DFT results

GeAs₂Te₄ in #166, Cu_Ge, substituted fraction x = 1/4 by rVV10 → substitution energy E_sub 0.6 eV
SrPt₂In₂ in #2, Pb_In (4-fold site), substituted fraction x = 1/12 by MACE-MPA-0 (machine-learned potential) → substitution energy E_sub 0.5 eV